According to ωB97M-V/SMD//B3LYP-D4, the aqueous oxidation of the Si-H bond of SiHF2-H by HO2⁻ (3 further explicit waters, etchant at 1 mol/L, multistep oxidation) (remark: this method missed its lab check; probably too high, as this functional overestimates saddles with a long O-O bond) has an electronic energy of the fifth transition state relative to the separated reactants (H-O forms, Si-H breaks, O-O breaks and H transfer) of -25.5 kJ/mol.